First-principles data

- tetragonal calcium carbide(110), 13.5 Å thick layer: DFT-r2SCAN surface energy γ 0.5 J m-2
- In2Ga2Se3Te in P1, under +1% of biaxial strain in the (100) plane (on the ordered crystal's own axes): PBE+D3(BJ) lattice parameter a 4.029 Å, unit cell dimension b 6.995 Å, c 8.438 Å
- BaO₆SnSrTi in #82: DFT-PBE maximum phonon frequency at Γ (simulation cell) 737.0 1/cm
- Ga₂O₃ (gallium oxide), (100)-oriented slab, approx. thickness 12 Å, Al instead of the outermost Ga: DFT-HSE06 electron affinity χ 3.9 eV